DFT results

GGA-PBEsol predicts that the (321) surface of Ra8Hg4Sn3Bi (Pm-3m) has a surface energy of 0.49 J/m2.
Boltzmann equation in PET-MAD, on a structure that the potential relaxed and DFT didn't gives Ba5Ta4O15 (P-3m1) (temperature: 300) a share of the lattice thermal conductivity that is tunnelling between modes at 300 K by the Boltzmann equation in a learned potential of 12.51 %, a share of the heat-carrying phonons' scattering that is by four-phonon collisions at 300 K by the Boltzmann equation in a learned potential of 5.2 %, a free path beyond which half of the heat is carried at 300 K by the Boltzmann equation in a learned potential of 20.6 nm, a lattice thermal conductivity along a at 300 K by the Boltzmann equation in a learned potential of 4.12 W/(m K), a lattice thermal conductivity along b at 300 K by the Boltzmann equation in a learned potential of 4.12 W/(m K) and a lattice thermal conductivity along c at 300 K by the Boltzmann equation in a learned potential of 2.62 W/(m K).
r²SCAN+rVV10 predicts that Ti2AlB6 (P6/mmm, hexagonal) has a density of 4.12 g/cm³, a cohesive energy of 6.45 eV/atom and a states at Fermi level of 0.192 per eV per atom.
r²SCAN with the coupling to phonons gives PdPb2Bi2 (P4/nmm) a Sommerfeld coefficient γ in r2SCAN of 13.90 mJ/(mol K²).